Simulation summary

r2SCAN gives CuSiO [C2] a density of 4.67 g/cc, a formation energy ΔEcp relative to the most competing phases of 91 meV/atom, an E_coh of 5.25 eV per atom and a density of states at the Fermi energy of 0.14 per eV per atom.
r2SCAN gives Th2TiNbSb2 [Immm] a density of 9.26 g/cc, an E_coh of 5.32 eV per atom and a density of states at the Fermi energy of 0.646 per eV per atom.
r2SCAN predicts that BaHf5Sn3 [Immm] (spin polarisation off) has a density of 10.20 g/cc, an E_coh of 5.17 eV per atom and a density of states at the Fermi energy of 0.595 per eV per atom.
r2SCAN predicts that Ni2Pd3 [I4/mmm] has a density of 10.93 g/cc, a formation energy ΔEcp relative to the most competing phases of 22 meV/atom, an E_coh of 4.32 eV per atom and a density of states at the Fermi energy of 0.83 per eV per atom.
r2SCAN+rVV10 gives Mg4SnO5 [I4/m] a density of 3.75 g/cc, a formation energy ΔEcp relative to the most competing phases of 138 meV/atom and an E_coh of 5.07 eV per atom.
r2SCAN gives Ba2BiNbO6 [Fm-3m] a density of 7.01 g/cc, a formation energy ΔEcp relative to the most competing phases of 38 meV/atom and an E_coh of 5.66 eV per atom.
r2SCAN+U predicts that YNi2F7 [P21] has a density of 4.83 g/cc and a formation energy ΔEcp relative to the most competing phases of 17 meV/atom.
r2SCAN+rVV10 gives CuAg2P [P63cm] a density of 8.23 g/cc, a formation energy ΔEcp relative to the most competing phases of 179 meV/atom, an E_coh of 3.40 eV per atom and a density of states at the Fermi energy of 0.19 per eV per atom.
r2SCAN predicts that Ti2SiN4 [Cmmm] has a density of 4.26 g/cc, a formation energy ΔEcp relative to the most competing phases of 98 meV/atom, an E_coh of 6.21 eV per atom and a density of states at the Fermi energy of 0.07 per eV per atom.
r2SCAN predicts that In2B3 [P-3m1] has a density of 5.64 g/cc, an E_coh of 4.60 eV per atom and a density of states at the Fermi energy of 0.20 per eV per atom.
r2SCAN+rVV10 predicts that Bi2PoTe2 [P21/m] has a density of 8.23 g/cc, a formation energy ΔEcp relative to the most competing phases of -1 meV/atom and an E_coh of 2.75 eV per atom.
r2SCAN predicts that Li2Sc3AsS4 [R-3m] has a density of 2.93 g/cc, a formation energy ΔEcp relative to the most competing phases of 77 meV/atom, an E_coh of 4.85 eV per atom and a density of states at the Fermi energy of 0.15 per eV per atom.
r2SCAN+rVV10 gives BiRuTaO7 [P21] a density of 8.14 g/cc, a formation energy ΔEcp relative to the most competing phases of 85 meV/atom and an E_coh of 5.53 eV per atom.
r2SCAN gives TaPd2Ge3 [P21/m] a density of 10.34 g/cc, a formation energy ΔEcp relative to the most competing phases of 49 meV/atom, an E_coh of 4.97 eV per atom and a density of states at the Fermi energy of 0.35 per eV per atom.
r2SCAN gives LiMnPt2 [P4/mmm] a density of 13.43 g/cc, an E_coh of 4.68 eV per atom and a density of states at the Fermi energy of 0.411 per eV per atom.
r2SCAN predicts that Mg3RuO5 [Cmme] has a density of 4.45 g/cc, a formation energy ΔEcp relative to the most competing phases of 38 meV/atom and an E_coh of 5.19 eV per atom.
r2SCAN predicts that Mn3IrCu8Te2 [R-3m] has a density of 7.15 g/cc, a formation energy ΔEcp relative to the most competing phases of 264 meV/atom, an E_coh of 3.73 eV per atom and a density of states at the Fermi energy of 0.17 per eV per atom.
r2SCAN+rVV10 gives Mg5CBi2 [C2/c] a density of 4.97 g/cc, a formation energy ΔEcp relative to the most competing phases of 23 meV/atom and an E_coh of 2.91 eV per atom.
r2SCAN predicts that FeTa3N6 [P-1] has a density of 9.16 g/cc, a formation energy ΔEcp relative to the most competing phases of 49 meV/atom and an E_coh of 6.73 eV per atom.
r2SCAN+rVV10 gives ordered ZnSn0.5Si0.5N2 [P42/nnm] a density of 5.78 g/cc, a formation energy ΔEcp relative to the most competing phases of 262 meV/atom and an E_coh of 4.18 eV per atom.
r2SCAN predicts that Cs5AuSn4 [I-4] has a density of 4.49 g/cc, a formation energy ΔEcp relative to the most competing phases of 37 meV/atom and an E_coh of 2.34 eV per atom.
r2SCAN+U predicts that HfV2O5 [Cc] has a density of 6.96 g/cc and a formation energy ΔEcp relative to the most competing phases of 32 meV/atom.
r2SCAN predicts that MgTiNb2 [P4/nmm] has a density of 5.61 g/cc, a formation energy ΔEcp relative to the most competing phases of 26 meV/atom, an E_coh of 4.79 eV per atom and a density of states at the Fermi energy of 1.09 per eV per atom.
PBEsol gives NbVMnH [C2/m] a density of 7.56 g/cc, a formation energy ΔEcp relative to the most competing phases of 138 meV/atom and a density of states at the Fermi energy of 0.87 per eV per atom.
r2SCAN predicts that GaBN2 [P21] has a density of 4.56 g/cc and a formation energy ΔEcp relative to the most competing phases of 44 meV/atom.
rev-vdW-DF2 gives PtSbS [P213] a density of 9.50 g/cc, a formation energy ΔEcp relative to the most competing phases of 6 meV/atom and a density of states at the Fermi energy of 0.46 per eV per atom.
r2SCAN+rVV10 predicts that W17Sb8 [P-3m1] (no spin) has a density of 13.43 g/cc, an E_coh of 6.37 eV per atom and a density of states at the Fermi energy of 0.513 per eV per atom.
r2SCAN+rVV10 gives Sn2O4Se [P21] a density of 6.12 g/cc, a formation energy ΔEcp relative to the most competing phases of 106 meV/atom and an E_coh of 4.57 eV per atom.
r2SCAN gives LiMnNiGe [F-43m] a density of 6.53 g/cc, a formation energy ΔEcp relative to the most competing phases of 9 meV/atom, an E_coh of 3.68 eV per atom and a density of states at the Fermi energy of 0.17 per eV per atom.
r2SCAN predicts that B5C38N5 [Cm] has a density of 2.17 g/cc, a formation energy ΔEcp relative to the most competing phases of 47 meV/atom and an E_coh of 7.41 eV per atom.
r2SCAN+rVV10 predicts that YRuO4(O2)Cl [P-1] has a density of 3.62 g/cc, a formation energy ΔEcp relative to the most competing phases of 109 meV/atom and an E_coh of 4.77 eV per atom.
HSE06+D3 gives Sc2VTe5 [C2/m] a density of 6.00 g/cc.